First-principles data

| compound | symmetry | theory | calculated bandgap energy [eV] |
|---|---|---|---|
| Ca3N8NaZr4 | R-3m | DFT-r2SCAN | 0.00 |
| IrSnTe | P21/c | DFT-HSE06 | 0.43 |
| S5SeW3 | Cc | evGW0 | 1.60 |
| As2Ir4Si3Te3 | P1 | r2SCAN+rVV10 | 0.89 |
| Y6PtTe5 | P-3m1 | DFT-HSE06 | 0.00 |
| FrLiAl4Sb2Te4 | P1 | DFT-HSE06 | 1.81 |
| Rh5Bi8 | P-1 | DFT-r2SCAN | 0.00 |
| Bi2I2Sc3 | R-3m | r2SCAN+D4 | 0.00 |
| Mg9P20PdSi10 | P1 | G0W0 with spin-orbit coupling | 1.84 |
| B2GaMo2 | Cmmm | DFT-r2SCAN | 0.00 |
| pyrite-type CdSe2 | - | r2SCANh | 1.57 |
| Al8CrW11O48 | P2 | DFT-HSE06 | 4.22 |
| Cd2N3Sb | Cmc21 | DFT-HSE06 | 0.90 |
| CeNi3 | P63/mmc | r2SCAN+rVV10 | 0.00 |
| Lu2O8TiU | C2 | DFT-HSE06 | 3.67 |
| I3Re | C2/m | DFT-HSE06 | 1.12 |